Calculated properties

Within HSE06-D3(BJ)//r2SCAN+rVV10, the reaction [C6H5FN]* + HfCl4 → Cl* + [C6H5FN]HfCl3 at a full inhibitor layer of FC6H4NH2 (bound by FC6H4NH2 + OH* → C6H5NF* + H2O; 3.3 per nm²) on amorphous HfO2 with 6.7 OH/nm² (cell footprint 1.19 nm²) (remark: not checked against measurements; from a constrained structure, not a true saddle; one patch of a glass that a learned potential made; the constraint may raise the top) is found to have an energy of the transition state with respect to the separated reactants of -0.15 eV and an activation barrier from the adsorbed state of 0.57 eV.